First-principles data

LDA gives Co5Pb (space group Cmmm) a formation enthalpy of 0.2 eV atom⁻¹.